DFT results

Formula & Symmetry & Functional & Atomic volume [A^3/atom] \\
\hline
MgLi2SiS4 & Pmn21, No. 31 & r2SCAN & 20.1 \\